Simulation summary

| formula | space group | method | result |
|---|---|---|---|
| U2SiO8·2H2O | Fddd | r²SCAN | Vzz at the U nucleus 99.0 ×10²¹ V/m²; EFG asymmetry parameter η at the U site 0.25; Vzz at the H nucleus 3.69 ×10²¹ V/m²; EFG asymmetry parameter η at the H site 0.12; H quadrupolar coupling constant CQ (absolute value) 0.255 MHz; highest NQR transition frequency for H 0.199 MHz |
| CsH₃ | #63 | r2SCAN + spin-orbit coupling | valence-band spin splitting Δv 0.00 meV; k-linear spin-splitting coefficient of the valence band 0.00 eV Å; magnitude of the conduction-band spin splitting 0.00 meV; k-linear conduction-band spin-splitting coefficient 0.00 eV Å |